Calculated properties

Within r2SCAN meta-GGA, the 121Sb Mössbauer spectrum of SbOF3 [P212121] is found to have a Sb isomer shift δ (vs. InSb) of 8.87 mm/s, a Sb quadrupole coupling constant of 7.04 mm/s, a principal EFG component V_zz at the Sb site of -16.1 ×10²¹ V/m² and an asymmetry parameter η of the Sb EFG tensor of 0.39.

The Mössbauer hyperfine parameters of 121Sb in La6Sb2TeSe3 [No. 12] was studied in r²SCAN+rVV10, where its Sb isomer shift δ (vs. InSb) equals 1.20 mm/s and its Sb quadrupole coupling constant equals 0.34 mm/s.

Within r2SCAN meta-GGA, the Mössbauer hyperfine parameters of 121Sb in K2Li4SbAs [No. 25] is found to have a Sb isomer shift δ (vs. InSb) of 1.76 mm/s, a Sb quadrupole coupling constant of -4.09 mm/s, a principal EFG component V_zz at the Sb site of 9.33 ×10²¹ V/m² and an asymmetry parameter η of the Sb EFG tensor of 0.88.

Within r2SCAN meta-GGA, the Mössbauer hyperfine parameters of 121Sb in V4SbS8 [No. 216] is found to have a Sb isomer shift δ (vs. InSb) of -4.51 mm/s and a Sb quadrupole coupling constant of 0.00 mm/s.

The Mössbauer hyperfine parameters of 121Sb in Sr2Sb [No. 139] was studied in r²SCAN+rVV10, where its Sb isomer shift δ (vs. InSb) equals 1.48 mm/s, its Sb quadrupole coupling constant equals 1.52 mm/s, its principal EFG component V_zz at the Sb site equals -3.47 ×10²¹ V/m² and its asymmetry parameter η of the Sb EFG tensor equals 0.00.

Within r²SCAN+rVV10, the Mössbauer hyperfine parameters of 121Sb in La4SbP3 [No. 47] is found to have a Sb isomer shift δ (vs. InSb) of 0.88 mm/s, a Sb quadrupole coupling constant of 1.19 mm/s, a principal EFG component V_zz at the Sb site of -2.72 ×10²¹ V/m² and an asymmetry parameter η of the Sb EFG tensor of 0.82.

The Mössbauer hyperfine parameters of 121Sb in Zr3Ti3NiSb2 [No. 189] was studied in r2SCAN meta-GGA, where its Sb isomer shift δ (vs. InSb) equals 2.25 mm/s, its Sb quadrupole coupling constant equals 0.49 mm/s, its principal EFG component V_zz at the Sb site equals -1.11 ×10²¹ V/m² and its asymmetry parameter η of the Sb EFG tensor equals 0.29.

The Mössbauer hyperfine parameters of 121Sb in rubidium hexachloroantimonate(V) [No. 15] was studied in r²SCAN+rVV10, where its Sb isomer shift δ (vs. InSb) equals 4.68 mm/s, its Sb quadrupole coupling constant equals -0.57 mm/s, its principal EFG component V_zz at the Sb site equals 1.30 ×10²¹ V/m² and its asymmetry parameter η of the Sb EFG tensor equals 0.75.

The Mössbauer hyperfine parameters of 121Sb in Ca2BiSbO6 [No. 146] was studied in r2SCAN meta-GGA, where its Sb isomer shift δ (vs. InSb) equals 7.59 mm/s, its Sb quadrupole coupling constant equals -1.03 mm/s, its principal EFG component V_zz at the Sb site equals 2.36 ×10²¹ V/m² and its asymmetry parameter η of the Sb EFG tensor equals 0.00.

The 121Sb Mössbauer spectrum of K2SbB3O8 [P21/c] was studied in r2SCAN meta-GGA, where its Sb isomer shift δ (vs. InSb) equals 8.55 mm/s, its Sb quadrupole coupling constant equals 5.97 mm/s, its principal EFG component V_zz at the Sb site equals -13.6 ×10²¹ V/m² and its asymmetry parameter η of the Sb EFG tensor equals 0.21.

The Mössbauer hyperfine parameters of 121Sb in KLi2CeSb2 [No. 164] was studied in r²SCAN+rVV10, where its Sb isomer shift δ (vs. InSb) equals 1.50 mm/s, its Sb quadrupole coupling constant equals -1.53 mm/s, its principal EFG component V_zz at the Sb site equals 3.49 ×10²¹ V/m² and its asymmetry parameter η of the Sb EFG tensor equals 0.01.

The Mössbauer hyperfine parameters of 121Sb in Fe3Sb2O4Br4 [No. 64] was studied in r²SCAN+rVV10, where its Sb isomer shift δ (vs. InSb) equals -4.28 mm/s, its Sb quadrupole coupling constant equals 17.11 mm/s, its principal EFG component V_zz at the Sb site equals -39.0 ×10²¹ V/m² and its asymmetry parameter η of the Sb EFG tensor equals 0.52.